Within PET-OMat-S (machine-learned potential), I3K2Rb (Immm, #71) (remark: without LO-TO splitting) is found to have a highest phonon wavenumber at q = 0 (without LO–TO splitting) of 97 1/cm.

Within PET-OMat-S (machine-learned potential), BNi2Rh4Ti2 (I4/mmm, #139) (remark: without LO-TO splitting) is found to have a highest phonon wavenumber at q = 0 (without LO–TO splitting) of 659 1/cm.

CoGaRuV (P4mm, #99) was studied in PET-OMat-S (machine-learned potential) (remark: without LO-TO splitting), where its highest phonon wavenumber at q = 0 (without LO–TO splitting) equals 294 1/cm.

Within PBEsol, Sc3SnO (P4/mbm) (remark: without LO-TO splitting) is found to have a highest phonon wavenumber at q = 0 (without LO–TO splitting) of 438 1/cm.

Al3PtTaTi (Amm2, #38) was studied in PBEsol (remark: without LO-TO splitting), where its highest phonon wavenumber at q = 0 (without LO–TO splitting) equals 360 1/cm.

Within SevenNet-l3i5+D3(BJ) (machine-learned potential), Ge2S5Se5Sn3 (Cm, #8) (remark: without LO-TO splitting) is found to have a highest phonon wavenumber at q = 0 (without LO–TO splitting) of 317 1/cm.

Within SevenNet-0 (machine-learned potential), Zr3TaN2 (Cmcm) (remark: without LO-TO splitting) is found to have a highest phonon wavenumber at q = 0 (without LO–TO splitting) of 506 1/cm.

Within PET-OMat-S (machine-learned potential), Pd13Sn2 (P-1, #2) (remark: without LO-TO splitting) is found to have a highest phonon wavenumber at q = 0 (without LO–TO splitting) of 193 1/cm.

Within SevenNet-l3i5 (machine-learned potential), TlHfS2F (P21/m) (remark: without LO-TO splitting) is found to have a highest phonon wavenumber at q = 0 (without LO–TO splitting) of 515 1/cm.

AlCr2Mn3 (P4/mmm, #123) was studied in r2SCAN (remark: without LO-TO splitting), where its highest phonon wavenumber at q = 0 (without LO–TO splitting) equals 391 1/cm.

Ta2VFe (Fm-3m) was studied in MACE-MPA-0 (machine-learned potential) (remark: without LO-TO splitting), where its highest phonon wavenumber at q = 0 (without LO–TO splitting) equals 223 1/cm.

Within PBEsol, Ag2PdSc3 (P4/mmm, #123) (remark: without LO-TO splitting) is found to have a highest phonon wavenumber at q = 0 (without LO–TO splitting) of 233 1/cm.

Within PET-MAD-S 1.6 (machine-learned potential), Ca2Cu3Ga (P63/mmc) (remark: without LO-TO splitting) is found to have a highest phonon wavenumber at q = 0 (without LO–TO splitting) of 221 1/cm.

AsMo2S2 (P21/m, #11) was studied in PET-OMAD-S (machine-learned potential) (remark: without LO-TO splitting), where its highest phonon wavenumber at q = 0 (without LO–TO splitting) equals 435 1/cm.

Within PET-MAD-S 1.6 (machine-learned potential), Au5InY4 (P4/mmm, #123) (remark: without LO-TO splitting) is found to have a highest phonon wavenumber at q = 0 (without LO–TO splitting) of 170 1/cm.

TiZnGa (P63/mmc) was studied in PBEsol (remark: without LO-TO splitting), where its highest phonon wavenumber at q = 0 (without LO–TO splitting) equals 264 1/cm.